Computed values

We ran r2SCAN+rVV10 on C5H8AgBrN2 (C2/m, no. 12) and found that its hole effective mass along the b axis is 0.55 m₀, its m_h* at 18° from [10−1] is 2.5 m₀ and its m_h* at 18° from [101] is 8.8 m₀. We ran r²SCAN on TiCoZn2 (P2_1/m, no. 11) and found that its calculated band gap is 0.00 eV. We ran r2SCAN+rVV10 on C15H12BrFN2O4 (P1, no. 1) and found that its EFG V_zz (Br) is 74.1 ×10²¹ V/m², its asymmetry parameter of the electric field gradient at Br is 0.11, its modulus of the bromine nuclear quadrupole coupling e²Qq/h is 553 MHz, its highest NQR transition frequency for Br is 277 MHz, its EFG V_zz (F) is 28.3 ×10²¹ V/m² and its asymmetry parameter of the electric field gradient at F is 0.06. We ran r2SCAN+rVV10 on K2UNpS6 (P2_1/c, no. 14) and found that its U atomic magnetic moment μ(U) is 0.16 μB and its Np atomic magnetic moment μ(Np) is 2.86 μB.